DFT results

crystal & space group & case & theory & result \\
\hline
Sn$_4$PbGe$_3$ & Pm & shear strain of +1.5% between the [010] and [001] directions & LAK & density of states within about 0.2 eV of the Fermi level 0.049 states/eV per atom \\
BaTi$_2$HfO$_6$ & R32 & - & r²SCAN & density of states within about 0.2 eV of the Fermi level 0.296 states/eV per atom; spin polarisation near the Fermi level 80.64 %; largest spin moment on one atom 0.804 μB \\